* Ca2Ru3O8 (C2/m), neutral Ca vacancy, 26-atom cell, from the pure elements: r2SCAN (remark: doubtful: it includes the strain energy of another functional's geometry) formation energy 6.85 eV
* monoclinic Sn₂AgNi₃Sb (Cm): r2SCAN formation energy -0.06 eV per atom
* RhPt2Cu2Ni3 (C2/m): MACE-MPA-0 (machine-learned potential) formation energy -0.05 eV per atom
* rhombohedral PtRaCl₆ (R3̄m): PET-MAD-S 1.6 (machine-learned potential) volume 27.3 Å³ per atom
* V4WRu (P4/mmm), (110) surface, 8.4 Å film: HSE06 theoretical band gap 0.00 eV
* orthorhombic HgP₂ (Pna2₁), (100) face, slab thickness = 14.7 Å: HSE06 electron affinity 3.23 eV
* tetragonal CdPd₅P (P4/mmm), neutral interstitial N atom (Nᵢ), 28-atom host supercell: r2SCAN density of states within about 0.4 eV of the Fermi level 0.314 states/eV per atom
* orthorhombic W₂TaTi (Imm2), (010) face, slab thickness = 9.0 Å: vdW-DF2 work function 4.90 eV
* tetragonal FeHfGe (I4/mmm), (001) face, slab thickness = 13.1 Å: optB86b-vdW (remark: doubtful: it includes the strain energy of another functional's geometry) surface energy 1.87 J/m²
* Ta2NbW9 (Immm): SOGGA11 volume 16.6 Å³ per atom
* trigonal RhRu (P3̄m1): rSCAN density of states within about 0.4 eV of the Fermi level 1.171 states/eV per atom
* Zr3Ir2RhAl3 (P-62m), (10-10) surface, 18.3 Å film: r²SCAN+SOC work function 3.98 eV
* monoclinic ordered Cd₀.₂Zn₀.₈Te (Cm), neutral Te self-interstitial (Teᵢ), 30-atom supercell, referenced to the pure elements: r2SCAN formation energy 2.43 eV
* RbGeFBr2 (P21/m), Bi substituting for Ge, 1 in 6: r2SCAN net spin moment of the cell 1 μB, largest spin moment on one atom 0.137 μB
* rhombohedral GaZnAsS (R3m), (112̄0) face, slab thickness = 5.9 Å: SG4 ionization potential 5.39 eV
* orthorhombic Hg₂CdSeTe₂ (Imm2), (100) face, slab thickness = 6.8 Å: LDA (remark: doubtful: it includes the strain energy of another functional's geometry) surface energy 0.32 J/m²
* tetragonal ZnCuLa₄ (P4/mmm), (110) face, slab thickness = 7.9 Å: MACE-MPA-0 (machine-learned potential) surface energy 0.68 J/m²
* trigonal W₃NbSe₇Te (P3m1), I at the Se position (I_Se) (site 4 of 7), 1/21 substitution: r²SCAN+SOC density of states within about 0.4 eV of the Fermi level 0.213 states/eV per atom
* Hf5TiRh4 (P4/mmm), (110) surface, 9.2 Å film: r²SCAN+SOC (remark: doubtful: it includes the strain energy of another functional's geometry) surface energy 1.69 J/m²
* Rh5In6 (Immm), (001) surface, 6.8 Å film: HSEsol work function 4.57 eV
* CuSO3 (C2/m), N substituting for O (2-fold site), 1 in 18: r²SCAN+D3(BJ) substitution energy 3.85 eV
* InAl5P6 (C222), neutral P interstitial, 24-atom cell, from the pure elements: PBEsol formation energy 3.02 eV
* trigonal VTiZr₂S₈ (P3̄m1), As at the S position (As_S) (site 1 of 4), 1/24 substitution: BEEF-vdW (remark: doubtful: the moment doesn't fit the electron count, so bands are partly filled on this k-mesh) net spin moment of the cell 3.804 μB, largest spin moment on one atom 1.166 μB
* monoclinic Al₃Ga₃ScN₇ (Cm), C at the N position (C_N) (site 3 of 7), 1/21 substitution: DD-r²SCANH theoretical gap between filled and empty levels 2.260 eV, net spin moment of the cell 1 μB, largest spin moment on one atom 0.482 μB